DFT results

compound	space group	system	functional	remark	result
Au	Fm-3m, cubic	exchange of a solute Si atom with a neighboring Au vacancy, jump vector (0, 0.5, 0.5) in fractional coordinates, jump length 2.92 Å	PBEsol + a wind-force scattering model	the same calculation in r2SCAN missed its lab check; another atom leaves its site on the way	K (= Z*_w·ρ, j ∥ jump direction, negative along the electron flow) -207 micro-ohm cm
Ru	P6₃/mmc, hexagonal	exchange of a solute Nb atom with a neighboring Ru vacancy, jump vector (1, 1, 0) in fractional coordinates, jump length 2.7 Å	RPBE + a wind-force scattering model	the same calculation in r2SCAN missed its lab check; its sign is often wrong in transition metals	K (= Z*_w·ρ, j ∥ jump direction, negative along the electron flow) 109 micro-ohm cm
W	Im-3m, cubic	exchange of a solute Hf atom with a neighboring W vacancy, jump vector (0.5, 0.5, 0.5) in fractional coordinates, jump length 2.74 Å	r²SCAN + a wind-force scattering model	this method missed its lab check; its sign is often wrong in transition metals	K (= Z*_w·ρ, j ∥ jump direction, negative along the electron flow) 46 micro-ohm cm
Rh	Fm-3m, cubic	exchange of a solute Mg atom with a neighboring Rh vacancy, jump vector (0, 0.5, 0.5) in fractional coordinates, jump length 2.69 Å	LAK + a wind-force scattering model	the same calculation in r2SCAN missed its lab check; its sign is often wrong in transition metals	K (= Z*_w·ρ, j ∥ jump direction, negative along the electron flow) 23 micro-ohm cm
Al-Zr compound Al₃Zr	I4/mmm, tetragonal	vacancy-mediated Al self-diffusion jump, Al(4d) → Al(4e), d = 2.93 Å, Δr = (-0.5, 0, 0.12) in fractional coordinates, D0_23	PBEsol + a wind-force scattering model	the same calculation in r2SCAN missed its lab check; the scattering model may not suit this case; its sign is often wrong in transition metals	K (= Z*_w·ρ, j ∥ jump direction, negative along the electron flow) -65 micro-ohm cm
Al	Fm-3m, cubic	exchange of a solute W atom with a neighboring Al vacancy, jump vector (0, 0.5, 0.5) in fractional coordinates, jump length 2.83 Å	LAK + a wind-force scattering model	the same calculation in r2SCAN missed its lab check	K (= Z*_w·ρ, j ∥ jump direction, negative along the electron flow) -1509 micro-ohm cm
Mo	Im-3m	jump of one solute Pd atom into a neighboring Mo vacancy, 2.73 Å jump with fractional vector 0.5, 0.5, 0.5	LAK + a wind-force scattering model	the same calculation in r2SCAN missed its lab check; its sign is often wrong in transition metals	K (= Z*_w·ρ, j ∥ jump direction, negative along the electron flow) -164 micro-ohm cm
Ta	Im-3m, cubic	exchange of a solute Sb atom with a neighboring Ta vacancy, jump vector (0.5, 0.5, 0.5) in fractional coordinates, jump length 2.86 Å	RPBE + a wind-force scattering model	the same calculation in r2SCAN missed its lab check; its sign is often wrong in transition metals	K (= Z*_w·ρ, j ∥ jump direction, negative along the electron flow) 114 micro-ohm cm
scandium silicide (ScSi)	Cmcm, orthorhombic	vacancy-mediated Sc self-diffusion jump, jump vector (-0.5, -0.22, -0.5) in fractional coordinates, jump length 3.49 Å	PBEsol + a wind-force scattering model	the same calculation in r2SCAN missed its lab check; its sign is often wrong in transition metals	K (= Z*_w·ρ, j ∥ jump direction, negative along the electron flow) -205 micro-ohm cm
iridium silicide (IrSi)	Pnma, orthorhombic	vacancy-mediated Si self-diffusion jump, jump vector (-0.36, -0.5, -0.13) in fractional coordinates, jump length 2.71 Å	LAK + a wind-force scattering model	the same calculation in r2SCAN missed its lab check; the crystal distorts easily, so it may depend on the cell; may depend on the cell's size; its sign is often wrong in transition metals	K (= Z*_w·ρ, j ∥ jump direction, negative along the electron flow) 404 micro-ohm cm
Ir	Fm-3m, cubic	exchange of a solute Pt atom with a neighboring Ir vacancy, jump vector (0, 0.5, 0.5) in fractional coordinates, jump length 2.72 Å	RPBE + a wind-force scattering model	the same calculation in r2SCAN missed its lab check; the calculated sign isn't robust; its sign is often wrong in transition metals	K (= Z*_w·ρ, j ∥ jump direction, negative along the electron flow) -1 micro-ohm cm
Al2Ti	Cmmm	jump of one host Al atom into a neighboring Al vacancy, 2.88 Å jump with fractional vector 0, -0.17, 0.5, from the 2b Al site to the 4j Al site, with the a axis shorter than b	r²SCAN + a wind-force scattering model	this method missed its lab check; the scattering model may not suit this case; its sign is often wrong in transition metals	K (= Z*_w·ρ, j ∥ jump direction, negative along the electron flow) -53 micro-ohm cm; wind-force coefficient for electromigration, K = ρZ*_wind, with j ∥ b (negative = force in the direction of electron flow) -101 micro-ohm cm; electron-wind coefficient K = Z*_wind ρ for current along c (negative for a push along the electron flow) -2 micro-ohm cm